ordered Ba0.5Sr0.5O (R-3m) by DFT (r2SCAN) → ΔE(VB1–VB2) 0.00 eV
Ca3As4 (Fdd2) by r²SCAN+rVV10 → ΔE(VB1–VB2) 0.07 eV
BaSr2Al2As4 (C2/m) by r²SCAN+rVV10 → ΔE(VB1–VB2) 0.40 eV
rhombohedral SmOF by DFT (r2SCAN) → ΔE(VB1–VB2) 0.47 eV
Cs3Bi2P3S12 (P21/c) by r²SCAN+rVV10 → ΔE(VB1–VB2) 0.00 eV
CaPbSe2 (P4/mmm) by r²SCAN+rVV10 → ΔE(VB1–VB2) 1.47 eV
Ag4Bi2O5 (Pnna) by DFT (r2SCAN) → ΔE(VB1–VB2) 0.00 eV
Y2Ti2O7 (C2/m) by DFT (r2SCAN) → ΔE(VB1–VB2) 0.18 eV